DFT results

We ran GGA-PBE on Na2SO (space group P31m) (remark: doubtful) and found that its reciprocal of the direction-averaged inverse hole effective mass is 2.901 m_e.
When W3MoTe8 (space group Pmm2) (+1.5% biaxial strain in the (010) plane) is calculated with rev-vdW-DF2, the reciprocal of the direction-averaged inverse hole effective mass is 1.237 m_e, the strain-induced change in total energy is 5.184 meV per atom and the average of the two in-plane principal stresses (tension taken as positive) is 2.175 GPa.
We ran GGA-PBE on tetragonal Ba2SnTiO6 (barium tin titanium oxide) (space group #123) (-0.5% equibiaxial strain in (110)) (remark: doubtful) and found that its reciprocal of the direction-averaged inverse hole effective mass is 1.082 m_e.
When WO3 (space group P4/nmm) (-2% biaxial strain in the (001) plane) is calculated with r²SCAN (remark: doubtful), the reciprocal of the direction-averaged inverse hole effective mass is 1.547 m_e.
We ran GGA-PBE on β-Li2TiO3 (space group #15) (+2% equibiaxial strain in (100), other strain components zero) (remark: doubtful) and found that its reciprocal of the direction-averaged inverse hole effective mass is 1.226 m_e.
We ran PBEsol+D3 on monoclinic AgP2 (silver phosphide) (space group #14) (+2% equibiaxial strain in (001), other strain components zero) and found that its reciprocal of the direction-averaged inverse hole effective mass is 0.295 m_e.
We ran GGA-PBEsol on trigonal Ga2BAl3N6 (space group #157) (+1% equibiaxial strain in (0001)) and found that its reciprocal of the direction-averaged inverse hole effective mass is 0.583 m_e, its strain-induced change in total energy is 2.852 meV per atom and its average of the two in-plane principal stresses (tension taken as positive) is 4.769 GPa.
When monoclinic In3Ga2AlAs6 (indium gallium aluminum arsenide) (space group #8) is calculated with r²SCAN (remark: doubtful: the gap is so narrow that the bands may be inverted), the reciprocal of the direction-averaged inverse hole effective mass is 0.068 m_e.